- alpha-W: DFT-PBE average DOS within approximately ±0.2 eV of the Fermi level 0.447 states/eV per atom, Fermi-surface average of v$_F$ 8.254 10⁵ m/s
- (100)-oriented alpha-cristobalite SiO$_2$ surface, 10.1-Å-thick slab: r²SCAN+D3(BJ) electron affinity (EA) 4.24 eV [measured: SiO2 (amorphous): electron affinity = 0.9 eV (300 K, approximate)]
- (010)-oriented NiCu$_2$ surface (Immm), 7.2-Å-thick slab: DFT-PBEsol theoretical electronic band gap 0.00 eV
- PdNiGeSi (Pmn2$_1$), point defect Al$_\text{Ge}$, 1/8 substitution: DFT-r2SCAN average DOS within approximately ±0.4 eV of the Fermi level 0.266 states/eV per atom
- Mg6SnPbO2 (I4/mmm), B substituting for O, 1 in 6: DFT-PBE unit cell dimension a 6.313 angstrom, unit-cell edge length c 8.858 angstrom, average bond length at the dopant site (6 nearest neighbors) 2.292 angstrom, ΔV$_{atom}$/V$_{atom}$ 3.316 %
- K$_6$ZnSe$_4$ (P6$_3$mc): DFT-PBEsol (remark: doubtful: it includes the strain energy of another functional's geometry) formation energy from the elements -1.17 eV per atom
- (001)-oriented ordered Sn$_{0.5}$Si$_{0.5}$O$_2$ surface (P-42$_1$m), 11.9-Å-thick slab: r²SCAN+D3(BJ)-ATM electron affinity (EA) 4.87 eV
- WSn2 (P6222), (0001) surface, 10.0 Å film: DFT-r2SCAN WF 4.21 eV